formula  symmetry  case  theory  remark  result
Ca3SeTe2  P-3m1  -  MACE-MPA-0 (machine-learned potential)  -  G_VRH 26.61 GPa; Young's modulus (Voigt–Reuss–Hill average) 64.89 GPa; elastic stiffness coefficient c11 72.95 GPa; elastic stiffness coefficient c12 20.78 GPa; elastic stiffness coefficient c13 23.15 GPa; elastic stiffness coefficient c33 66.49 GPa
ordered Mg₀.₂Zn₀.₄Hg₀.₄Te  Imm2, no. 44  -  MACE-MPA-0 (machine-learned potential)  -  G_VRH 15.34 GPa; Young's modulus (Voigt–Reuss–Hill average) 40.52 GPa; Poisson's ratio (Voigt–Reuss–Hill average) 0.321; longitudinal sound speed in the polycrystalline material 3.140 km s⁻¹; transverse acoustic velocity vT in polycrystalline form 1.613 km s⁻¹; θD^el 166.6 K
Eu2Cu2SiGe  P-6m2  -  SevenNet-0 (machine-learned potential)  -  G_VRH 21.35 GPa; Young's modulus (Voigt–Reuss–Hill average) 57.69 GPa; elastic stiffness coefficient c11 102.4 GPa; elastic stiffness coefficient c12 64.65 GPa; elastic stiffness coefficient c13 46.78 GPa; elastic stiffness coefficient c33 74.70 GPa
CsLi₂Bi  Pmmn, no. 59  -  PBEsol  -  G_VRH 9.39 GPa; Young's modulus (Voigt–Reuss–Hill average) 23.34 GPa; highest Gamma-point phonon wavenumber of the calculated cell 374.0 cm^-1; Poisson's ratio (Voigt–Reuss–Hill average) 0.243; longitudinal sound speed in the polycrystalline material 2.466 km s⁻¹; transverse acoustic velocity vT in polycrystalline form 1.437 km s⁻¹
Zn₄Mg₂Se₄TeS  Cm, no. 8  -  PBEsol  -  G_VRH 21.35 GPa; Young's modulus (Voigt–Reuss–Hill average) 56.80 GPa; Poisson's ratio (Voigt–Reuss–Hill average) 0.330; longitudinal sound speed in the polycrystalline material 4.307 km s⁻¹; transverse acoustic velocity vT in polycrystalline form 2.168 km s⁻¹
YTa2Si2C  P4/mmm  -  SevenNet-l3i5 (machine-learned potential)  -  G_VRH 39.52 GPa; Young's modulus (Voigt–Reuss–Hill average) 107.8 GPa; elastic stiffness coefficient c11 285.5 GPa; elastic stiffness coefficient c12 27.10 GPa; elastic stiffness coefficient c13 94.44 GPa; elastic stiffness coefficient c33 184.1 GPa
Rb₂PdF₂Cl₂  Pmm2, no. 25  -  PET-MAD-S 1.6 (machine-learned potential)  -  G_VRH 11.04 GPa; Young's modulus (Voigt–Reuss–Hill average) 28.02 GPa; Poisson's ratio (Voigt–Reuss–Hill average) 0.269; longitudinal sound speed in the polycrystalline material 3.108 km s⁻¹; transverse acoustic velocity vT in polycrystalline form 1.748 km s⁻¹; θD^el 197.1 K
Nb3Sb  Pm-3n  at 8 GPa  PET-OMAD-S (machine-learned potential)  -  G_VRH 96.56 GPa; Young's modulus (Voigt–Reuss–Hill average) 249.8 GPa; elastic stiffness coefficient c11 363.7 GPa; elastic stiffness coefficient c12 120.4 GPa; elastic stiffness coefficient c44 82.67 GPa; Poisson's ratio (Voigt–Reuss–Hill average) 0.293
Ti₂TaCu₃  P2/m, no. 10  -  MACE-MPA-0 (machine-learned potential)  -  G_VRH 43.18 GPa; Young's modulus (Voigt–Reuss–Hill average) 116.7 GPa; Poisson's ratio (Voigt–Reuss–Hill average) 0.351; longitudinal sound speed in the polycrystalline material 4.603 km s⁻¹; transverse acoustic velocity vT in polycrystalline form 2.207 km s⁻¹; θD^el 302.4 K
LiTiIrSn  F4̄3m, no. 216  -  PET-OMAD-S (machine-learned potential)  -  G_VRH 56.72 GPa; Young's modulus (Voigt–Reuss–Hill average) 150.7 GPa; elastic stiffness coefficient c11 188.6 GPa; elastic stiffness coefficient c12 124.8 GPa; elastic stiffness coefficient c44 83.41 GPa; Poisson's ratio (Voigt–Reuss–Hill average) 0.328
TaNbAsN  Pc, no. 7  -  PET-OMAD-S (machine-learned potential)  -  G_VRH 69.99 GPa; Young's modulus (Voigt–Reuss–Hill average) 180.0 GPa; Poisson's ratio (Voigt–Reuss–Hill average) 0.286; longitudinal sound speed in the polycrystalline material 4.968 km s⁻¹; transverse acoustic velocity vT in polycrystalline form 2.720 km s⁻¹; θD^el 358.9 K
Ti₂WGe₂Si₄  C222, no. 21  -  PET-MAD-S 1.6 (machine-learned potential)  -  G_VRH 125.5 GPa; Young's modulus (Voigt–Reuss–Hill average) 292.7 GPa; Poisson's ratio (Voigt–Reuss–Hill average) 0.167; longitudinal sound speed in the polycrystalline material 6.708 km s⁻¹; transverse acoustic velocity vT in polycrystalline form 4.243 km s⁻¹; θD^el 573.6 K
Hf₂N₂S  P3̄m1, no. 164  -  r2SCAN  -  G_VRH 90.08 GPa; Young's modulus (Voigt–Reuss–Hill average) 232.0 GPa; elastic stiffness coefficient c11 316.7 GPa; elastic stiffness coefficient c12 156.6 GPa; elastic stiffness coefficient c13 103.0 GPa
MnZn₃Se₄  P4̄2m, no. 111  -  MACE-MPA-0 (machine-learned potential)  -  G_VRH 20.50 GPa; Young's modulus (Voigt–Reuss–Hill average) 54.67 GPa; highest Gamma-point phonon wavenumber of the calculated cell 235.2 cm^-1; Poisson's ratio (Voigt–Reuss–Hill average) 0.333; longitudinal sound speed in the polycrystalline material 4.102 km s⁻¹; transverse acoustic velocity vT in polycrystalline form 2.051 km s⁻¹
chalcopyrite BeSnAs₂  -  -  PBEsol  -  G_VRH 42.56 GPa; Young's modulus (Voigt–Reuss–Hill average) 105.3 GPa; elastic stiffness coefficient c11 106.8 GPa; elastic stiffness coefficient c12 48.83 GPa; elastic stiffness coefficient c13 45.71 GPa
Y₄InZn  P4/mmm, no. 123  -  SevenNet-0 (machine-learned potential)  -  G_VRH 11.00 GPa; Young's modulus (Voigt–Reuss–Hill average) 30.93 GPa; elastic stiffness coefficient c11 67.94 GPa; elastic stiffness coefficient c12 52.14 GPa; elastic stiffness coefficient c13 48.80 GPa; elastic stiffness coefficient c33 61.70 GPa
Na₃As  Pm3̄m, no. 221  -  PBEsol  -  G_VRH 5.60 GPa; Young's modulus (Voigt–Reuss–Hill average) 14.57 GPa; elastic stiffness coefficient c11 35.52 GPa; elastic stiffness coefficient c12 0.56 GPa; elastic stiffness coefficient c44 1.95 GPa
Rb₂LiAgThO₄  Cm, no. 8  -  MACE-MPA-0 (machine-learned potential)  -  G_VRH 11.70 GPa; Young's modulus (Voigt–Reuss–Hill average) 31.44 GPa; highest Gamma-point phonon wavenumber of the calculated cell 562.2 cm^-1; Poisson's ratio (Voigt–Reuss–Hill average) 0.343; longitudinal sound speed in the polycrystalline material 2.914 km s⁻¹; transverse acoustic velocity vT in polycrystalline form 1.423 km s⁻¹
ordered Zn₀.₂Cd₀.₂Hg₀.₆S₀.₂Te₀.₈  Cm, no. 8  -  PBEsol  -  G_VRH 15.85 GPa; Young's modulus (Voigt–Reuss–Hill average) 42.64 GPa; highest Gamma-point phonon wavenumber of the calculated cell 260.1 cm^-1; energy relative to the composition-weighted average of Cd₂Hg₃STe₄ and Zn₂Hg₃STe₄ in their Cm forms 2.182 meV/atom; Poisson's ratio (Voigt–Reuss–Hill average) 0.345; longitudinal sound speed in the polycrystalline material 3.076 km s⁻¹
W₃Fe  Fm3̄m, no. 225  -  SevenNet-l3i5 (machine-learned potential)  not the ground state  G_VRH 63.22 GPa; Young's modulus (Voigt–Reuss–Hill average) 175.1 GPa; elastic stiffness coefficient c11 291.8 GPa; elastic stiffness coefficient c12 235.2 GPa; elastic stiffness coefficient c44 107.4 GPa; Poisson's ratio (Voigt–Reuss–Hill average) 0.385
Ba₄FeCoO₆  C2/m, no. 12  -  PBEsol  -  G_VRH 43.39 GPa; Young's modulus (Voigt–Reuss–Hill average) 113.4 GPa; highest Gamma-point phonon wavenumber of the calculated cell 492.6 cm^-1; largest atomic spin magnetic moment 2.401 μB; energy relative to the composition-weighted average of Ba₂FeO₃ and Ba₂CoO₃ in their Immm forms -6.493 meV/atom; Poisson's ratio (Voigt–Reuss–Hill average) 0.307
La2Rh4NiPtB2  I4/mmm  -  PET-OMat-S (machine-learned potential)  -  G_VRH 55.45 GPa; Young's modulus (Voigt–Reuss–Hill average) 149.0 GPa; highest Gamma-point phonon wavenumber of the calculated cell 594.3 cm^-1; energy relative to the composition-weighted average of LaRh₂PtB and LaRh₂NiB in their P4/mmm forms -1.934 meV/atom; Poisson's ratio (Voigt–Reuss–Hill average) 0.343; longitudinal sound speed in the polycrystalline material 4.749 km s⁻¹
FeCo2Pt6Ni3  C2/m  -  SevenNet-0 (machine-learned potential)  -  G_VRH 69.34 GPa; Young's modulus (Voigt–Reuss–Hill average) 188.5 GPa; highest Gamma-point phonon wavenumber of the calculated cell 203.6 cm^-1; energy relative to the composition-weighted average of FePt₂Ni and CoPt₂Ni in their P4/mmm forms 11.16 meV/atom; Poisson's ratio (Voigt–Reuss–Hill average) 0.359; longitudinal sound speed in the polycrystalline material 4.501 km s⁻¹
TiCoCuSn  F4̄3m, no. 216  -  PBEsol  -  G_VRH 35.86 GPa; Young's modulus (Voigt–Reuss–Hill average) 100.4 GPa; elastic stiffness coefficient c11 185.2 GPa; elastic stiffness coefficient c12 157.8 GPa; elastic stiffness coefficient c44 66.68 GPa; Poisson's ratio (Voigt–Reuss–Hill average) 0.400